Calculated properties

Task: estimate the HSE06+SOC result for mobile electrons in SnS2 (tin disulfide) [R-3m, No. 166].
Answer: thermoelectric power at 600 K and a carrier density of 1e+18 cm⁻³ -627 μV K⁻¹, thermoelectric power at 600 K and a carrier density of 1e+19 cm⁻³ -429 μV K⁻¹, thermoelectric power at 600 K and a carrier density of 1e+20 cm⁻³ -233 μV K⁻¹ and thermoelectric power at 600 K and a carrier density of 1e+21 cm⁻³ -66 μV K⁻¹

Task: estimate the r2SCAN+SOC result for mobile electrons in kurgantaite SrCaB5O9Cl·H2O.
Answer: thermoelectric power at 600 K and a carrier density of 1e+18 cm⁻³ -507 μV K⁻¹, thermoelectric power at 600 K and a carrier density of 1e+19 cm⁻³ -311 μV K⁻¹ and thermoelectric power at 600 K and a carrier density of 1e+20 cm⁻³ -134 μV K⁻¹